First-principles data

Calculations on In₂N₂Zr₃ [No. 194] with r2SCAN meta-GGA yield a formation energy of -1.15 eV per atom.
With r2SCAN meta-GGA, we obtain for B20 OsSi a G-modulus of 88 GPa and a Young's modulus (Y) of 234 GPa.
Calculations on a (100)-oriented surface of AgPSe [No. 62] with r2SCAN meta-GGA yield a surface energy of 0.22 J m-2.
With r2SCAN meta-GGA, we obtain for ordered SiSe₀.₅S₁.₅ [No. 15] a formation energy of -0.65 eV per atom.